DFT results

According to PBEsol, L12 TaCo3 [Pm-3m] has a lowest zone-center optical phonon frequency (negative if imaginary) of 173.4 1/cm.
According to r2SCAN, Co3Mo [I4/mmm, #139] (on the lattice of MoPt3) (remark: doubtful) has a lowest zone-center optical phonon frequency (negative if imaginary) of 101.8 1/cm.
At the PBEsol level, F6GaV [R-3, #148] (on the lattice of NiGaF6) shows a lowest zone-center optical phonon frequency (negative if imaginary) of 160.7 1/cm.
According to PBEsol, Ag2ZnSiTe4 [I-4] has a lowest zone-center optical phonon frequency (negative if imaginary) of 28.68 1/cm.
According to PBEsol, high-temperature tetragonal NbO5P has a lowest zone-center optical phonon frequency (negative if imaginary) of 30.44 1/cm.
According to HSE06, FeGa2Te4 [P-42m, #111] (remark: not the ground state) has a lowest zone-center optical phonon frequency (negative if imaginary) of 57.06 1/cm.
At the PBEsol level, In2SnS [I-42d] (+1.5% biaxial strain in the (001) plane) shows a lowest zone-center optical phonon frequency (negative if imaginary) of 37.75 1/cm.
At the HISS level, AlB2-type B2Cr shows a lowest zone-center optical phonon frequency (negative if imaginary) of 446.9 1/cm.
At the rVV10 level, HfPtSe3Te [P3m1, #156] shows a lowest zone-center optical phonon frequency (negative if imaginary) of 22.81 1/cm.
According to PET-OMat-S (machine-learned potential), Cu2O6SiSn [Pmm2, #25] (+2.25% shear strain between [100] and [010]) (remark: not the ground state) has a lowest zone-center optical phonon frequency (negative if imaginary) of 25.08 1/cm.
At the PBEsol level, Pt5InGe [P4/mmm] shows a lowest zone-center optical phonon frequency (negative if imaginary) of 68.62 1/cm, a ρab (phonon-limited, 300 K) of 17.51 uOhm cm, a c-axis resistivity due to electron-phonon scattering at room temperature of 18.15 uOhm cm, a total EPC strength λ of 0.298 and an average distance an electron travels between collisions at room temperature of 9.713 nm.
At the r2SCAN level, B4VW2 [Immm, #71] shows a lowest zone-center optical phonon frequency (negative if imaginary) of 147.4 1/cm.
At the r2SCAN level, Hg6MgTe7 [R3m, #160] (+1.6% uniaxial strain along [0001]) shows a lowest zone-center optical phonon frequency (negative if imaginary) of 13.16 1/cm.
According to PET-MAD-S 1.6 (machine-learned potential), BaCu2S3SeTi [P1, #1] has a lowest zone-center optical phonon frequency (negative if imaginary) of 54.82 1/cm.
According to HSE06, Gd2PtRu3 [R-3m, #166] has a lowest zone-center optical phonon frequency (negative if imaginary) of 92.14 1/cm.
According to r2SCAN, La2AgAuIn2Ga4 [C2] (-0.8% biaxial strain in the (001) plane) has a lowest zone-center optical phonon frequency (negative if imaginary) of 45.53 1/cm.
According to HSE12s, NiV [P2_1/m, #11] (+1.6% uniaxial strain along [010]) has a lowest zone-center optical phonon frequency (negative if imaginary) of 16.72 1/cm.
According to PBEsol, In3S2 [R-3m, #166] has a lowest zone-center optical phonon frequency (negative if imaginary) of 52.20 1/cm.
At the PET-OMat-S (machine-learned potential) level, Be3CdTe6Zn2 [P3m1, #156] shows a lowest zone-center optical phonon frequency (negative if imaginary) of 24.00 1/cm, an orientation-averaged phonon thermal conductivity at room temperature of 4.747 W/m-K, a lattice thermal conductivity κ⊥ (normal to c) at room temperature of 6.012 W/m-K, a κL along the c axis at room temperature of 2.217 W/m-K and a directionally averaged lattice thermal conductivity at room temperature without isotope scattering of 4.982 W/m-K.
At the PET-OMAD-S (machine-learned potential) level, CdS3Te3Zn5 [P3m1, #156] shows a lowest zone-center optical phonon frequency (negative if imaginary) of 23.16 1/cm, an orientation-averaged phonon thermal conductivity at room temperature of 2.626 W/m-K, a lattice thermal conductivity κ⊥ (normal to c) at room temperature of 3.362 W/m-K, a κL along the c axis at room temperature of 1.154 W/m-K and a directionally averaged lattice thermal conductivity at room temperature without isotope scattering of 2.695 W/m-K.
At the GFN1-xTB (tight binding) level, Pt8Re [I4/mmm, #139] shows a lowest zone-center optical phonon frequency (negative if imaginary) of -57.33 1/cm.
According to HISS, PbSi3Sn4 [R3m, #160] has a lowest zone-center optical phonon frequency (negative if imaginary) of 34.69 1/cm.
At the r2SCAN level, Sc2Se2Te [Immm, #71] shows a lowest zone-center optical phonon frequency (negative if imaginary) of 53.15 1/cm, an orientation-averaged phonon thermal conductivity at room temperature of 6.399 W/m-K and a directionally averaged lattice thermal conductivity at room temperature without isotope scattering of 6.496 W/m-K.
At the PET-OMAD-S (machine-learned potential) level, Be5CdS5Se [P3m1, #156] shows a lowest zone-center optical phonon frequency (negative if imaginary) of 42.62 1/cm.